Formula	Symmetry	System	Theory	Remark	Formation energy from the elements [eV atom⁻¹]
Re₃S₃Se₂Te	P3m1	-	LDA	doubtful: it includes the strain energy of another functional's geometry	-0.22
HfPd₉Sn₂	P4/mmm	-	PBEsol	-	-0.67
Mo₄Ag₃	Fmmm	-	BEEF-vdW	doubtful: it includes the strain energy of another functional's geometry	0.48
AlB₃N₄	R3m	-	PBEsol	-	-1.13
Co5PtNi2	I4/mmm	-	AM05	doubtful: it includes the strain energy of another functional's geometry	-0.01
Cu₁₀Au₂In₃Bi	Pmmm	-	PBEsol	-	0.06
PbSi₆CGe₆	Cm	-	HSE06	doubtful: it includes the strain energy of another functional's geometry	0.22
ZrSi₄C₃Ge₂	Imm2	-	r2SCAN+rVV10	-	0.07
Ba₂Ni₂Sn	C2/c	-	PBEsol	-	-0.23
Fe₆PtPd	Fm-3m	-	LDA	doubtful: it includes the strain energy of another functional's geometry	0.07
Ru₂TiNiAl₄	P4mm	-	AM05	doubtful: it includes the strain energy of another functional's geometry	-0.59
W2MoCo2Si4	P3m1	-	PET-OMat-S (machine-learned potential)	-	0.02
RuPt6Ni	P4/mmm	-	r2SCAN	doubtful	-0.03
V₆MoRu	P4/mmm	-	SevenNet-0 (machine-learned potential)	-	-0.22
Zn₆S₅Se	P31m	-	HSE06	doubtful: it includes the strain energy of another functional's geometry	-0.92
VSiP	P4/nmm	-	RPA@r2SCAN	-	-0.49
MgZn₃Se₂Te₂	Cmmm	-	LDA	-	-0.39
FeTaTe₃	P2₁/m	FM state	LDA	doubtful: it includes the strain energy of another functional's geometry	-0.25
MgSc₂S₄	R-3m	-	r2SCAN+rVV10	-	-1.84
C₂N₄O₄Te₃	C2/c	-	r2SCAN	doubtful: it includes the strain energy of another functional's geometry	0.41
AlGaTa₂O₈	Cm	-	PBEsol	-	-2.77
MoW8	I4/mmm	-	MACE-MPA-0 (machine-learned potential)	-	0.00
Mg3Sc2Co2	C2/m	-	r2SCAN	doubtful: it includes the strain energy of another functional's geometry	-0.04
Ti₄PbC₂Se	P-6m2	-	r2SCAN+SOC	doubtful: it includes the strain energy of another functional's geometry	-0.99
CaNiSi₂	Cmcm	-	LDA	-	-0.70
K₅FeO₄	Pmmn	-	PBE+U	-	-1.53
Nb3W2Mo3	Immm	-	PET-OMat-S (machine-learned potential)	-	-0.09
Cr₇Sn	Pm-3	-	TM	-	0.22
Sr₂MgAl₇	P-4m2	-	r2SCAN	-	-0.25
Ga4BP5	I-4m2	-	LAK	-	-0.41
Cu₃Nb₂S₈	P-3m1	-	r2SCAN+D3(BJ)	-	-0.57
AgCu3	P4/nmm	-	PBEsol	-	0.05